DFT results

formula & symmetry & system & method & remark & result \\
\hline
marcasite-type OsP2 & Pnnm & +2% uniaxial strain along [100], other dimensions held & PBEsol & without LO-TO splitting & highest zone-center phonon 524 cm⁻¹ \\
tungsten triselenide & P4/nmm & - & PET-MAD-S 1.6 (machine-learned potential) & - & lowest optical phonon at the zone centre (negative if imaginary) -41.26 cm⁻¹ \\